DFT results

| Compound | Symmetry | Case | Method | Result |
|---|---|---|---|---|
| MoSTe | R3m | - | PBE+D3(BJ) | average volume per atom 20.4 A^3/atom |
| NbCrSi | P3m1 | - | PBEsol | near-Fermi-level density of states (DOS, window half-width ≈ 0.2 eV) 0.889 states/eV per atom; mean Fermi velocity ⟨v_F⟩ 3.234 10⁵ m/s; ħω_p (directional average) 4.420 eV; ω_p (basal plane) 4.359 eV; ω_p ∥ c 4.538 eV; direction-averaged resistivity scaling figure of merit (ρ_0λ) 9.425 10⁻¹⁶ Ω m² |
| δ2-molybdenum mononitride | - | +1.5% strain along the [1-100] axis, no transverse cell relaxation | PBE | near-Fermi-level density of states (DOS, window half-width ≈ 0.2 eV) 0.491 states/eV per atom; mean Fermi velocity ⟨v_F⟩ 6.653 10⁵ m/s; E(ε) − E(0) 3.848 meV atom⁻¹; axial stress under uniaxial loading (tensile positive) 8.086 GPa |
| GeSb2Se2Te2 | I-4m2 | - | PET-MAD-S 1.6 (machine-learned potential) | average volume per atom 28.6 A^3/atom |